DFT results

| Crystal | Symmetry | System | Method | Computed band-gap energy [eV] |
|---|---|---|---|---|
| MgCd2SnO4 | Imm2 | - | r²SCAN | 0.56 |
| C12H10Cl2ZnN2O4 | P-1 | - | DFT-LDA | 2.11 |
| SnGeTe2 | R-3m | - | HSE | 0.28 |
| Cs2RhBr5 | P4/mmm | - | WC | 0.00 |
| FeNi7B4 | Cmm2 | - | HSEsol | 0.00 |
| Ga7P2As3Sb2 | R3m | same cell size and shape as In7P2As3Sb2 | HSE | 0.00 |
| Cs2GeClBr5 | I4mm | - | GGA-PBEsol | 0.85 |
| CuGaOTe | P4/nmm | same cell size and shape as CuAlOTe | BEEF-vdW | 0.00 |